Simulation summary

Task: estimate the r2SCAN+rVV10 result for Sr3Ti2O6 in I4/mmm.
Answer: bulk modulus 131 GPa

Q: What does DFT-r2SCAN give for rhombohedral SnInPd4Mn2 in R-3m, #166?
A: The bulk modulus is 139 GPa.

Q: What does r2SCAN+rVV10 give for rock-salt LaSe in Fm-3m?
A: The bulk modulus is 76 GPa.
Experiment gives it a bulk modulus of 74 GPa.

Q: What does DFT-r2SCAN give for tetragonal V3LaSr3O10 in P4/mmm, #123?
A: The bulk modulus is 177 GPa.

Q: What does r2SCAN+rVV10 give for orthorhombic BiSnLa in Cmcm, #63?
A: The bulk modulus is 57 GPa.

Q: What does DFT-r2SCAN give for orthorhombic red lead (Pb3O4) in Pbam, #55?
A: The bulk modulus is 43 GPa.

Task: estimate the DFT-r2SCAN result for PaOsAl2 in P21/m.
Answer: bulk modulus 142 GPa

Q: What does DFT-r2SCAN give for orthorhombic Ru2Lu7S2 in Imm2, #44?
A: The bulk modulus is 82 GPa.